- SnZnO₂ (P4mm), under 4.5 GPa pressure: optB88-vdW+U hole mass (harmonic mean over directions) 0.562 m_e
- zinc-blende AlP: MS2 hole mass (harmonic mean over directions) 0.385 m_e
- Mg₂HfSnO₆ (Fm-3m), under 4.5 GPa pressure: GLLB-SC (remark: doubtful) hole mass (harmonic mean over directions) 2.184 m_e
- Mg5Zn2O7 (C2/m), -1.5% biaxial strain in the (100) plane: PBE (remark: doubtful) hole mass (harmonic mean over directions) 1.090 m_e
- Ga₄PAs₃ (Cm): r²SCAN hole mass (harmonic mean over directions) 0.147 m_e
- rock-salt RbBr (Fm-3m): LDA hole mass (harmonic mean over directions) 1.419 m_e
- SnCl₄ (P2/c), (001) plane strained biaxially by +2.4%: PBE+D3(BJ) (remark: doubtful) hole mass (harmonic mean over directions) 2.348 m_e
- Li₂GeS₃ (Cc): PBE (remark: doubtful) hole mass (harmonic mean over directions) 0.833 m_e